Computed values

Compound  Space group  System  Functional  Remark  Result
Hf3TaC4  Pm-3m  -  DFT-PBEsol  -  enthalpy of formation -0.97 eV/atom
BiScAl2O6  R3  -  SevenNet-0 (machine-learned potential)  -  enthalpy of formation -2.66 eV/atom
HfSnS3Se  Cm  +2% biaxial strain in the (001) plane, other dimensions held  PBE+D3(BJ)  doubtful  average DOS within approximately ±0.2 eV of the Fermi level 0.094 states/eV per atom
KLaHf2O6  Pmm2  -  SevenNet-l3i5 (machine-learned potential)  without LO-TO splitting  highest optical phonon frequency at Γ 740 1/cm
Ge2SbAsTe5  P3m1  -  r2SCAN+rVV10  doubtful: it includes the strain energy of another functional's geometry  enthalpy of formation -0.04 eV/atom
MnCoPd2  Pmmm  +1% axial strain in the [001] direction  DFT-PBE  -  average DOS within approximately ±0.2 eV of the Fermi level 0.840 states/eV per atom; Fermi velocity averaged over the Fermi surface 3.029 10⁵ m/s; spin polarization P close to the Fermi level -63.44 %; largest single-site spin moment (m_max) 3.636 μB; ΔE vs. the undeformed cell 0.910 meV/atom; tension-positive uniaxial stress 1.874 GPa
Li3AuCl4  I4/mmm  -  PET-OMat-S (machine-learned potential)  -  lowest optical phonon frequency at Γ (imaginary shown as negative) -55.54 1/cm
SnW2SiO8  Imm2  -  MACE-MPA-0 (machine-learned potential)  -  lowest optical phonon frequency at Γ (imaginary shown as negative) 91.80 1/cm
Sr2HfMnO6  P4/mmm  +1.5% axial strain in the [100] direction  DFT-PBEsol  not the ground state  unit-cell parameter c 7.774 Å; theoretical density 6.695 g/cm³; mean nearest-neighbour (NN) spacing 2.088 Å; shortest O–neighbor distance in the first coordination shell 1.829 Å; longest O bond length in the first coordination shell 2.058 Å; avg. transverse strain ε_T -0.272 %
SnSiO4  Cmmm  under an applied pressure of 6 GPa  PW91  -  calculated minimum direct band gap 2.126 eV
Na2GeO3  Cmc21  (001) in-plane biaxial strain of +2.25%, no out-of-plane cell relaxation  DFT-PBEsol  -  calculated minimum direct band gap 3.208 eV
Ca2AuAs  Fm-3m  (110) plane strained biaxially by -3%  hybrid DFT (HSE06)  -  calculated E_gap 0.20 eV